Na3LiInVO6 [P1]
functional: PBE+U
remark: doubtful
electron effective mass: 0.88 m₀